First-principles data

1. TlHf2N (P6_3/mmc): r2SCAN+rVV10 net moment 0.00 μB/atom